Compound, Space group, System, Theory, Remark, Result, experiment
Sn, No. 221, 0.5 GPa, DFT (PBE), -, electronic DOS in a window of about ±0.4 eV centered on the Fermi energy 0.597 states/eV per atom, -
TlScS2, No. 194, -, optB88-vdW, -, mean atomic volume 23.2 Å^3/atom, -
NbW3S4Te4, No. 6, +1.2% (010) biaxial strain, optB86b-vdW, -, electronic DOS in a window of about ±0.4 eV centered on the Fermi energy 0.352 states/eV per atom, -
PtMg, No. 221, -, DFT (PBE), -, mean atomic volume 16.1 Å^3/atom, -
1T'-MoTe2, -, -, PBE+D3(BJ), -, calculated E_g 0.00 eV, "MoTe2 (1T', P21/m): optical gap 0.06 eV (monolayer, mechanically exfoliated, approximate, FTIR absorption)"
Al5GaP6, No. 8, -, DFT (PBEsol), doubtful, effective mass of electrons 0.32 m_0, -
wurtzite AlN, -, -, PET-OMat-S (machine-learned potential), -, elastic modulus C44 110.5 GPa, "C44 118 GPa (hexagonal, single crystal, 298 K)"
MgAgHBr2, No. 47, -, MACE-MPA-0 (machine-learned potential), without LO-TO splitting, highest phonon wavenumber at q = 0 (without LO–TO splitting) 1687 cm^-1, -
ordered PbSn0.75Ge0.25, No. 215, -, r2SCAN meta-GGA, -, formation energy 0.16 eV per atom, -
ordered W0.5Mo0.5GeSi, No. 8, -, revTPSS, doubtful: it includes the strain energy of another functional's geometry, formation energy -0.37 eV per atom, -
FeCr6Mo6, No. 166, -, DFT (PBE), -, maximum site-projected spin moment 0.000 Bohr magnetons, -
NaLiPd6, C2/m, +2% biaxial strain in the (001) plane, PET-OMat-S (machine-learned potential), -, mean atomic volume 15.7 Å^3/atom, -
ordered CuIn0.5Al0.5O2, No. 164, -1.6% (0001) biaxial strain, RPBE, -, calculated E_g 0.76 eV, -
MoSeTe, No. 164, -, r2SCAN meta-GGA, -, calculated minimum vertical band gap 1.363 eV, -
monoclinic AlGaO3, -, +2.4% (010) biaxial strain, PET-MAD-S 1.6 (machine-learned potential), -, E_strain 14.97 meV/atom; half-trace of the in-plane stress tensor (compression negative) 9.836 GPa, -
MgAg2SiSe4, I-4, -, MACE-MPA-0 (machine-learned potential), -, formation energy -0.53 eV per atom, -
SnTiBa2O6, No. 225, -, DFT (PBE), without LO-TO splitting, highest phonon wavenumber at q = 0 (without LO–TO splitting) 708 cm^-1, -
HfN, F-43m, -, PET-OMat-S (machine-learned potential), -, energy relative to the P63/mmc phase 239.9 meV/atom, -
zinc-blende ZnSe, F-43m, +0.5% biaxial strain in the (001) plane, DFT (PBE), doubtful, half-trace of the in-plane stress tensor (compression negative) 0.363 GPa, -
RbCuAlN2, P-4m2, -, r2SCAN meta-GGA, doubtful: it includes the strain energy of another functional's geometry, formation energy -0.24 eV per atom, -
TiO2, P3221, on the lattice of SnO2, DFT (PBEsol), without LO-TO splitting, highest phonon wavenumber at q = 0 (without LO–TO splitting) 935 cm^-1, "unstrained TiO2 (rutile, P42/mnm): highest zone-centre phonon 826 cm⁻¹ (Raman-active B2g mode)"
ordered In1.5Al0.5BN3, No. 8, 2.5 GPa, r2SCAN meta-GGA, -, mean atomic volume 11.0 Å^3/atom, -
La2ScAlO6, C2/m, -, DFT-LDA, -, effective mass of electrons 0.89 m_0, -
ordered ScIn0.5Ga0.5S3, No. 146, -, DFT (PBEsol), -, calculated E_g 1.61 eV, -